Simulation summary

Calculations on the [1-12] step on the (110) surface of Cu in Fm-3m (unreconstructed, one layer high) with PBEsol (remark: not checked against measurements; not resolved from the numerical error) yield a step-step repulsion coefficient A (in an energy per length of A/w² for terraces of width w) of 2 meV Å.